First-principles data

formula & symmetry & method & a-axis length [Å] \\
\hline
KNaTaNbO6 & F-43m & PBEsol & 7.935 \\